At the harmonic transition-state theory on r2SCAN+rVV10//rev-vdW-DF2 level, the surface reaction CHNHC_ads → CHNC_ads + H_ads on single-crystal Ir(111) (remark: the same calculation in rev-vdW-DF2 missed its lab check on barriers) shows a log10 of the forward rate constant in s⁻¹ at 200 °C of 0.4, a log10 of the forward rate constant in s⁻¹ at 300 °C of 2.6, a log10 of the forward rate constant in s⁻¹ at 400 °C of 4.2 and a log₁₀(k_−1/s⁻¹), reverse step, per site with θ = 1 for each reacting adsorbate, T = 300 °C of 2.7.
According to optB88-vdW//rev-vdW-DF2, NH₃* on Si-terminated Mo₅Si₃(110) (remark: the same calculation in rev-vdW-DF2 missed its lab check on binding energies) has a harmonic-oscillator adsorption free energy at 10 Pa, 200 °C of 0.23 eV, a harmonic-oscillator adsorption free energy at 10 Pa, 300 °C of 0.45 eV and a harmonic-oscillator adsorption free energy at 10 Pa, 400 °C of 0.67 eV.
At the transition-state theory on optB88-vdW//r2SCAN+rVV10 level, the reaction Hf(NEtMe)4 → C12H31HfN4* + H* (by C-H scission; Hf(NEtMe)4 = tetrakis(ethylmethylamido)hafnium) at a full inhibitor layer of acetic acid (bound by AcOH → C2H3O2* + ½ H2; 6.7 per nm²), less one molecule per cell, on pristine Cu(111) (surface cell area 1.48 nm², p = 10 Pa) (remark: not checked against measurements; a product has no bond to the surface, and might desorb; an unconfirmed saddle; assumes that the H is carried off; the inhibitors move aside, over an unknown barrier; with estimated vibrations) shows a log10 of the site-normalised net rate (s⁻¹) at 150 °C, parallel reactions not considered of -9.5, a log10 of the site-normalised net rate (s⁻¹) at 250 °C, parallel reactions not considered of -8.5 and a log10 of the site-normalised net rate (s⁻¹) at 350 °C, parallel reactions not considered of -7.8.
According to r2SCAN, an O atom (bonded to 2 In, 1 Ga and 1 Zn; to 1 In, 1 Ga and 1 Zn without the defect; 3.45 Å from the defect) at interstitial H (charge -1; as H on metal; nearest metals In at 1.7 Å, Zn at 2.7 Å, In at 2.7 Å, Zn at 3.9 Å and Ga at 3.9 Å) in amorphous InGaZnO4 of low density (5.53 g/cm³) (remark: not checked against measurements; a learned potential made the glass; usually not the lowest form at this charge; includes a lasting rearrangement of the glass; without the cell's charged background, about 0.2 eV higher per unit of positive charge; with the core hole its sign may differ) has an initial-state O 1s core-level binding energy shift relative to the O average in the defect-free film of -0.06 eV and an initial-state contribution to the O 1s binding energy shift, referenced to the same atom with no defect present of 0.33 eV.
At the B2GP-PLYP-D3(BJ)//ωB97X-D3(BJ) level, gaseous XeF3 (name: xenon trifluoride) (remark: not checked against measurements) shows a first vertical ionization energy of 12.23 eV, an adiabatic ionisation energy of 10.76 eV, an EA (vertical) of 3.86 eV, an EA_ad of 4.36 eV and a VDE (anion) of 4.58 eV.
At the HSE06 level, one H trapped in an O vacancy in amorphous Ga₂O₃ (site-averaged) (remark: a learned potential made the glass; not checked against measurements; leaves out levels buried in the valence band, so may be too shallow) shows a filled Kohn-Sham defect level relative to the conduction band minimum, charge -1 of -1.99 eV.
At the HSE06 level, the complex formed by an interstitial hydrogen atom and a native oxygen interstitial in monoclinic HfO₂ (charge 0, spin 1/2, about C1 symmetry, nucleus: Hf with 7 O at 2.04 to 2.24 Å, 4.32 Å from the atom with the most spin) (remark: this charge is never the stable one; the isotropic part lacks core polarization) shows a ¹⁷⁷Hf HFC principal value Aii (lowest in magnitude) of 5.51 MHz, a hafnium-177 hyperfine interaction tensor eigenvalue with the middle absolute value of 5.54 MHz and a principal component of A(¹⁷⁷Hf) with the largest absolute value of 8.84 MHz.
According to r2SCAN molecular dynamics, the recoil ejection of TiF from the surface of F-modified TiN(100) (5.6 F nm⁻² added to the bare surface) (8.993 eV center-of-mass recoil of TiF along the outward normal, with its Ti atom 1.79 Å below the highest atom and 5 Ti-N bonds to the substrate, cell area 0.71 nm², T = 0 K, one trajectory) has a highest force resisting detachment of TiF from the surface of 4.67 eV/Å, a vertical displacement of TiF at maximum force of 1.29 Å, a TiF exit angle relative to the normal as it clears the surface of 3 °, a translational kinetic energy of TiF parallel to the surface at the moment of escape of 0.00 eV, an E_kin (rot. + vib.) of the outgoing TiF as it escapes the surface of 0.01 eV and an Ek(slab) when the TiF gets clear of the surface of 0.67 eV.
According to ωB97M-V//ωB97X-D3(BJ), a ligand-exchange intermediate for MoCl₄(g) + AlH₃(g) → MoHCl₃(g) + AlH₂Cl(g) (spin multiplicity 3, containing both old and new bonds) (remark: not checked against measurements) has an enthalpy relative to the separated reactants at 298 K of -114.1 kJ/mol.
At the r2SCAN level, an In atom (neighbours O at 2.06, 2.12, 2.15, 2.18 and 2.57 Å; nearest metal Ga at 3.08 Å; 2.17 Å from the defect) at an O vacancy (charge +1; the missing O was bonded to 3 In; nearest metals In at 1.9 Å, In at 2.2 Å, In at 2.3 Å, Ga at 3.0 Å and Zn at 3.1 Å) in amorphous In-Ga-Zn oxide (In:Ga:Zn = 4:2:3) (remark: not checked against measurements; a learned potential made the glass; it may ionize in a larger cell; this method's Ga and In couplings were 30 to 70% too small in two measured radicals; the isotropic part lacks core polarization; this form is never the stable one in HSE06) shows an isotropic hyperfine constant A_iso of ¹¹⁵In of 652 MHz, a smallest-magnitude eigenvalue of the In-115 hyperfine matrix of 632 MHz, a second-strongest principal hyperfine coupling to the indium-115 nucleus of 633 MHz and a largest-magnitude principal value of the ¹¹⁵In hyperfine tensor of 691 MHz.
At the PBEsol level, Mg-substituted polar orthorhombic Hf₀.₅Zr₀.₅O₂ with Mg on 3.12% of cation sites and 1.56% of the O sites vacant to compensate it (film orientation (001), biaxial strain -1%, alloy model: one Zr₁₆Hf₁₅MgO₆₃ SQS, domain state: single, tensor axes: 1 = long axis, 3 = P direction from the fluorite reference) (remark: not checked against measurements) shows a piezoelectric charge constant d33,f of a clamped film, perpendicular to the film plane of -2.42 pm/V.
According to ωB97M-V without VV10//ωB97X-D3(BJ), gaseous HfCl2(NMe2)2 (name: dichlorobis(dimethylamido)hafnium) (remark: not checked against measurements) has a mean static electronic polarisability of 20.6 Å3.
According to rev-vdW-DF2, a single adsorbed chlorine atom on the uncovered (100) facet of c-TaN in its distorted geometry (remark: a soft, vacancy-free slab, unlike the real crystal) has a shortest distance to an Ta atom at the most stable adsorption site of 2.40 Å, an elevation above the unadsorbed surface's outermost atom at the energetically lowest site of 2.05 Å, a q_Bader at the most stable adsorption site of -0.64 e and an absolute value of the Hirshfeld-projected spin moment on the adatom, most stable site of 0.00 μ_B.
At the r2SCAN with semicore states level, an O atom (bonded to 1 In and 3 Ga at 1.89 to 2.18 Å) in amorphous In-Ga-O with In:Ga = 1:1 (quenched structure 3, no defects) (remark: such values missed their lab check; a learned potential made the glass; the sign means little, as η is near 1) shows an electric quadrupole coupling constant C_Q of the O-17 nucleus of -2.76 MHz.
At the HISS level, interstitial oxygen near the interface between amorphous HfO₂ and the underlying amorphous InGaZn₄O₇ (InGaZn₄O₇ (amorphous), 7.1 Å in from interface 1, first coordination shell 1 In + 1 O + 1 Zn at defect charge 0 vs. 1 Ga + 1 In + 1 Zn at -2) (remark: one site in one model; shallow levels aren't counted; the defect moves or rebonds away from this site) shows a most stable defect charge state with the Fermi energy at the amorphous InGaZn₄O₇ valence-band edge of 0.00 e and a defect charge state with the Fermi level at the conduction band edge of amorphous InGaZn₄O₇ of -2 e.
At the rev-vdW-DF2 level, c-CH(O)CHCHCHCH/Ru(101̄1) shows a net charge of the adsorbed species by Bader analysis of -0.92 e, an adsorption-induced work function change at a coverage of one adsorbate per 0.93 nm² of -0.73 eV and a highest-frequency harmonic mode of the adsorbate of 3061 cm-1.
According to r2SCAN-D4//ωB97X-D3(BJ), the reactant complex of the gas-phase reaction Si(CH3)3(OCH3) + Si(OH)3(Si(OH)3) → Si(CH3)3(Si(OH)3) + Si(OH)3(OCH3) (singlet; second reactant: a molecular model of an oxygen vacancy, which is an Si-Si bond; surface modeled: silica) (remark: not checked against measurements) has an enthalpy relative to the separated reactants at 298 K of -41.3 kJ/mol.
According to scalar-relativistic r2SCAN, an isolated pair of neutral Sc and Y atoms (lowest electronic state found, spin-unrestricted) has a twice the total spin projection (2S_z) at 1.2 Å of 4, a twice the total spin projection (2S_z) at 1.3 Å of 4, a twice the total spin projection (2S_z) at 1.4 Å of 4, a twice the total spin projection (2S_z) at 1.5 Å of 4, a twice the total spin projection (2S_z) at 1.6 Å of 4 and a twice the total spin projection (2S_z) at 1.8 Å of 0.00.
At the B3LYP-D4/C-PCM level, the intermediate in the aqueous cleavage of the Si-H bond of SiH(GeH3)F-H (a cluster model of SiGe) by water (3 further explicit waters, in pure water, associative path; at this point: adduct) shows a Si-H bond distance (bond to the leaving group) of 1.490 Å, an interatomic distance between Si and O in the new bond of 1.866 Å and an angle between the newly formed bond and the leaving-group bond of 91 °.
At the ωB97M-V//ωB97X-D3(BJ) level, the gas-phase ion-pair formation e⁻ + CH3CHFCH3 → CH3CHFCH2⁺ (rearranged) + H⁻ + e⁻ (parent molecule: 2-fluoropropane) (remark: not checked against measurements) shows a thermochemical onset at 0 K of 10.33 eV.
At the ωB97M-V//r2SCAN+rVV10 level, the reaction O-H* + Ir(acac)3 → O-Ir(acac)2* + Hacac (first ligand exchange) on hydroxylated α-Al₂O₃(0001) with 15.3 bridging OH/nm² (slab model with a 1.37 nm² lateral cell) (remark: not checked against measurements; a structure isn't fully relaxed) shows an adsorption energy prior to reaction, negative for binding of -1.24 eV, a reaction energy from separated reactants to separated products of 1.81 eV, an overall reaction energy at the best site found, separated reactants to separated products of 0.58 eV and a reaction energy excluding product desorption (separated reactants to adsorbed products) of 0.10 eV.
According to r2SCAN, Hf-doped wurtzite Al₀.₇₅Sc₀.₂₅N with Hf on 6.25% of cation sites and charge-compensating vacancies on 2.08% of cation sites (cell and ions relaxed to zero stress, single Al₃₂Sc₁₂Hf₃N₄₈ SQS cell) (remark: the same calculation in r2SCAN+rVV10 missed its lab check) has an ε∞,⊥ of 4.96 and an ion-clamped dielectric constant parallel to c of 5.26.
According to PBEsol ΔSCF on HSE06 geometries, an O atom (bonded to 1 Si at 1.61 Å and 1 In at 2.00 Å with an angle of 132°; 1.8 Å from the defect's centre; 0.9 Å into the amorphous SiO2 from the interface) at an O vacancy with added 2 H (charge +2; 1.0 Å into the amorphous SiO2 from the interface) in a stack of all-amorphous SiO₂-on-InGaZnO₄ stack (remark: atoms' shifts narrowly missed their lab check; one small model of the interface; includes a wider rearrangement of the stack) has an O 1s core-level shift relative to the same atom in the defect-free structure of 1.54 eV, an O 1s core-level shift in the initial-state approximation, with respect to the same atom in the absence of the defect of 1.68 eV and a final-state contribution to the O 1s core-level shift relative to the same atom without the defect of -0.14 eV.
At the LAK on r2SCAN geometries level, an In atom (bonded to 6 O at 2.07 to 2.34 Å) (the lower in coupling of 2 such) in am-In₂O₃ (quenched structure 1, no defects) (remark: such values missed their lab check, which had only other elements; a learned potential made the glass) shows an indium-115 quadrupolar coupling C_Q of -140 MHz.